First-principles data

Formula & Case & Method & Remark & Short lattice constant of the pseudocubic cell [Å] & Intermediate-length cell edge in the pseudocubic setting [Å] & Largest pseudocubic lattice parameter [Å] \\
\hline
antipolar Pbca phase of ZrO$_2$ with 6.25% cation-site Y and 3.12% anion-site Cl substitution & zero pressure, one Zr$_{30}$Y$_2$O$_{62}$Cl$_2$ SQS & r²SCAN & not checked against measurements & 5.099 & 5.142 & 5.312 \\
Ca-W co-doped m-Hf$_{0.5}$Zr$_{0.5}$O$_2$ (P21/c), 3.12 cat% Ca and 3.12 cat% W & zero pressure, one Hf$_{15}$Zr$_{15}$CaWO$_{64}$ SQS & HSE06 & not checked against measurements & 5.145 & 5.186 & 5.317 \\